Calculated properties

We ran LAK + Landauer transport on IrAl (CsCl structure) Σ3 (22-1)/(001)[1-10] ATGB (remark: the same calculation in r2SCAN missed its lab check on pure metals' clean boundaries) and found that its resistance-area product is 12.2 fΩ m², its mean reflection coefficient for electrons arriving from the (22-1) grain is 77.4 %, its mean reflection coefficient for electrons arriving from the (001) grain is 78.1 % and its area-normalized Landauer conductance is 0.06374 ×10¹⁵ S/m².
We ran r²SCAN + Landauer transport on the Si-terminated fluorite CoSi2(111) / 4 atomic planes of bcc W(110) / Si-terminated fluorite CoSi2(111) junction (listed from the bottom up, matched at 8:15:8 surface cells, strained by up to 3.4%, each crystal's close-packed rows turned from the last one's by 5° then 5°, the two leads aligned) (remark: this method missed its lab check on sharp joins of pure metals; an idealized interface) and found that its resistance-area product is 3.26 fΩ m², its mean electron reflectance is 72.6 % and its area-normalized Landauer conductance is 0.2229 ×10¹⁵ S/m².
When NiAl (CsCl structure) Σ3 (11-1)/(-1-15)[1-10] ATGB is calculated with PBEsol + Landauer transport (remark: the same calculation in r2SCAN missed its lab check on pure metals' clean boundaries), the resistance-area product is 0.499 fΩ m², the mean reflection coefficient for electrons arriving from the (11-1) grain is 36.9 %, the mean reflection coefficient for electrons arriving from the (-1-15) grain is 31.5 % and the area-normalized Landauer conductance is 0.6844 ×10¹⁵ S/m².
We ran LAK + Landauer transport on the D513 Ni2Al3(11-20) / 7.4 O atoms per nm² / D513 Ni2Al3(11-20) junction (listed from the bottom up, close-packed rows parallel) (remark: the same calculation in r2SCAN missed its lab check on sharp joins of pure metals; an idealized interface; a lower structure may exist) and found that its resistance-area product is 3.08 fΩ m², its mean electron reflectance is 62.9 % and its area-normalized Landauer conductance is 0.2040 ×10¹⁵ S/m².